First-principles data

Q: What does r2SCAN+U give for Mg2VO3 [Pmma]?
A: The formation energy is -2.71 eV atom⁻¹.

Q: What does r2SCANh give for K2Ga2Te3 [R32]?
A: The formation energy is -0.89 eV atom⁻¹.

Q: What does r²SCAN give for Cu2Be2GeO5 [Cc]?
A: The formation energy is -1.82 eV atom⁻¹.

Task: estimate the r²SCAN result for Zr3MoN5 [P2/m].
Answer: formation energy -1.50 eV atom⁻¹

Task: estimate the r2SCAN+rVV10 result for NbCuSiSb [Cmcm].
Answer: formation energy 0.01 eV atom⁻¹

Q: What does r²SCAN give for LuCr2Ga4 [I4/mmm]?
A: The formation energy is -0.31 eV atom⁻¹.

Q: What does r2SCAN+rVV10 give for Sr2Y2CP2 [P4/nmm]?
A: The formation energy is -1.11 eV atom⁻¹.

Task: estimate the r2SCAN+rVV10 result for Bi3NbO5 [P-1].
Answer: formation energy -1.78 eV atom⁻¹